With TM, we obtain for Y2Ir3PtSi4 [C222] a N(E) within ~0.4 eV of E_F of 0.460 states/eV per atom. With DFT (PBEsol), we obtain for Li on the Zn site (LiZn) in Ba2CuPtZn6 [R-3m] (sublattice concentration 1/18) an energy of substitution of 0.10 eV.